BaZnO2 (P3121) by r²SCAN (on a learned potential's structures, which DFT didn't relax again where its forces were small, with any size correction from that potential's own relaxations) => diffusion barrier of oxygen vacancies along the easiest route 0.85 eV
trigonal Cr2UO6 (P-31m, #162) by r²SCAN (on a learned potential's structures, which DFT didn't relax again where its forces were small, with any size correction from that potential's own relaxations) (remark: here with no correction for the supercell's size) => diffusion barrier of oxygen vacancies along the easiest route 1.43 eV
monoclinic La2IrO6 (P2_1/c, #14) by r²SCAN (on a learned potential's structures, which DFT didn't relax again where its forces were small, with any size correction from that potential's own relaxations) (remark: here with no correction for the supercell's size) => diffusion barrier of oxygen vacancies along the easiest route 1.90 eV
trigonal CoAs2O6 (P-31m, #162) by r²SCAN (on a learned potential's structures, which DFT didn't relax again where its forces were small, with any size correction from that potential's own relaxations) => diffusion barrier of oxygen vacancies along the easiest route 1.30 eV
CdTiO3 (Pna21) by r²SCAN (on a learned potential's structures, which DFT didn't relax again where its forces were small, with any size correction from that potential's own relaxations) (remark: here with no correction for the supercell's size) => diffusion barrier of oxygen vacancies along the easiest route 0.37 eV
monoclinic Y5W2O12 (C2/m, #12) by r²SCAN+U (on a learned potential's structures, which DFT didn't relax again where its forces were small, with any size correction from that potential's own relaxations) (remark: here with no correction for the supercell's size) => diffusion barrier of oxygen vacancies along the easiest route 1.14 eV